Computed values

With B3PW91, we obtain for Fe substituting for Ga in TlSe-type InGaTe2 (I4/mcm) (1 in 8) a calculated largest spacing between adjacent energy levels near the Fermi level of 0.687 eV, a calculated E_gap (HOMO-LUMO) of 0.687 eV and a maximum spin magnetic moment on a single atom of 3.486 μ_B. Calculations on the V5Co(010) surface (Cmmm) (film thickness 18.3 Å) with LDA yield a calculated bandgap energy of 0.00 eV. With HSE06, we obtain for monoclinic Y2O3 (C2/m) a ΔH_f of -3.69 eV atom⁻¹. Experimentally, Y2O3 (C) has a formation enthalpy of -1905.3 kJ/mol, or -3.9494 eV/atom (298 K). Calculations on the (10-10) surface of Mn2Fe3Al4 (P-3m1) (10.6 Å film) with PBEsol yield a vacuum work function of 4.22 eV. Calculations on a neutral Ga-on-Sc antisite in ScRuGa5 (P4/mmm) (28-atom cell) with r²SCAN+D3(BJ) yield a DOS near E_F (about ±0.4 eV) of 0.397 states/eV per atom. With rMS-RPBEl, we obtain for the GaAl2B2As5(11-20) surface (R3m) (film thickness 7.5 Å) an ionisation energy of 5.13 eV. With HSEsol+SOC, we obtain for the Ir2Pt(100) surface (I4/mmm) (film thickness 9.6 Å) a DOS near E_F (about ±0.2 eV) of 0.829 states/eV per atom. Calculations on the (100) surface of URh2Ge2 (P4/nmm) (6.2 Å film) with PBEsol (remark: not the ground state) yield an average nearest-neighbor distance of 2.495 Å, a z_max − z_min of the slab's atomic positions of 4.661 Å and a min. internuclear distance of 2.365 Å. Calculations on Pd(Ir) (site 1 of 3) in Sr2MgIr4Sb3 (C222) (sublattice concentration 1/12) with optB88-vdW yield a DOS near E_F (about ±0.4 eV) of 0.549 states/eV per atom. Calculations on Ni(Pt) in PtPd6Au (P4/mmm) (sublattice concentration 1/4) with r2SCAN yield a DOS near E_F (about ±0.4 eV) of 1.207 states/eV per atom, a degree of spin polarisation around E_F of -33.49 %, a net magnetic moment of the simulation cell (spin only) of 10.77 μ_B and a maximum spin magnetic moment on a single atom of 1.224 μ_B. With SevenNet-0 (machine-learned potential), we obtain for the (110) surface of CrCo2Ge (Fm-3m) (6.0 Å film) a surface formation energy of 1.51 J/m². Calculations on the L21 Rh2CuSn(110) surface (film thickness 8.7 Å) with r²SCAN+SOC yield a vacuum work function of 4.71 eV.